Calculated properties

1. rhombohedral Li3IrF6 in R3: r2SCAN meta-GGA E_f -2.53 eV/atom
2. hexagonal PrPt5 in P6/mmm: r2SCAN meta-GGA E_f -0.78 eV/atom
3. cubic HeAl8 in Fm-3m, spin polarization neglected: r2SCAN meta-GGA E_f 0.41 eV/atom
4. orthorhombic KCl3 in Pbca: r²SCAN+rVV10 E_f -1.27 eV/atom
5. tetragonal Zr6Au2O in I4/mmm: r2SCAN meta-GGA E_f -0.96 eV/atom
6. Rh3Te8 in R-3: r²SCAN+rVV10 E_f -0.41 eV/atom
7. C15 YPt2: DFT (PBE) E_f -1.09 eV/atom
8. monoclinic Na3AlBr6 in C2: r²SCAN+rVV10 E_f -1.56 eV/atom
9. trigonal Ca2Ni4Al9Si5 in P-3m1: r2SCAN meta-GGA E_f -0.46 eV/atom
10. monoclinic Ba2(O2)Cl2 in C2/m: vdW-DF-cx E_f -2.31 eV/atom
11. tetragonal Hf3Rh4HgCd in I4mm: r²SCAN+rVV10 E_f -0.72 eV/atom
12. rhombohedral Te in R-3m: r²SCAN+rVV10 E_f 0.06 eV/atom; vs experiment: Te (amorphous): formation enthalpy = 2.7 kcal/mol (298 K, amorphous precipitate)